Simulation summary

At the r2SCAN level, the (201) facet of Sc2TeO6 (scandium tellurate) (P42/mnm, no. 136) shows a surface energy of 1.48 J/m².

At the r2SCAN+rVV10 level, ZnBeSe2 (110) (I-42d, no. 122) shows a surface energy of 0.62 J/m².

At the r2SCAN level, FeIrSb5Te (010) (C2/m, no. 12) (nonmagnetic calculation) (remark: may be polar) shows a surface energy of 0.89 J/m².

According to r2SCAN, the (11-20) surface of LiCuSb (P-6m2) has a surface energy of 0.64 J/m².

According to r2SCAN, the (11-1) surface of K2CdZn2GeTe6 (C2/c) has a surface energy of 0.25 J/m².

According to r2SCAN, CsRb2Hf3Ge3TaO16 (110) (Cm, no. 8) has a surface energy of 0.65 J/m².

According to r2SCAN, Ca2BAsN4 (101) (I-4, no. 82) (remark: may be polar) has a surface energy of 0.99 J/m².

According to r2SCAN, BaTa4O6 (001) (P4/mmm, no. 123) has a surface energy of 1.20 J/m².

According to r2SCAN+rVV10, KPbAs (103) (Pnma, no. 62) has a surface energy of 0.39 J/m².

At the r2SCAN level, stannite CZSiS (103) shows a surface energy of 0.62 J/m².

At the r2SCAN level, Li5Ag4Sb3 (103) (I-4m2, no. 119) shows a surface energy of 0.46 J/m².

At the r2SCAN level, the (001) surface of BaRh2SnO6 (Cmcm) (remark: may be polar) shows a surface energy of 1.37 J/m².

At the r2SCAN+rVV10 level, the (10-17) surface of CaYPS (R3m) shows a surface energy of 1.05 J/m².

At the r2SCAN level, the (213) facet of GaO (gallium(II) oxide) (I4/mmm, no. 139) shows a surface energy of 0.80 J/m².

At the r2SCAN+rVV10 level, ordered Cd0.5Zn0.5In2SnAs4 (001) (P-42m, no. 111) shows a surface energy of 0.89 J/m².

According to r2SCAN+rVV10, the (101) surface of SrPdO3 (Pnma) (remark: may be polar) has a surface energy of 1.51 J/m².

At the r2SCAN level, AlB2-type zirconium boride (11-22) shows a surface energy of 3.07 J/m².

According to r2SCAN, the (010) surface of HoScPd (Pnma) has a surface energy of 1.31 J/m².

According to r2SCAN, the (103) surface of RbZn2Sb2 (I4/mmm) has a surface energy of 0.33 J/m².

At the r2SCAN level, Tc3N2 (10-17) (R-3m, no. 166) shows a surface energy of 2.24 J/m².

At the r2SCAN+rVV10 level, Rb2Sn2S3 (100) (I213, no. 199) shows a surface energy of 0.29 J/m².

According to r2SCAN, the (10-11) surface of Rh3Bi2 (R-3m) has a surface energy of 0.88 J/m².

According to r2SCAN+rVV10, ordered Cd0.375Zn0.625Br2 (101) (C2, no. 5) (remark: perhaps lowered by a distortion) has a surface energy of 0.28 J/m².

At the r2SCAN level, the (131) facet of La4Ni3O10 (La-4310) (Cmce, no. 64) shows a surface energy of 1.32 J/m².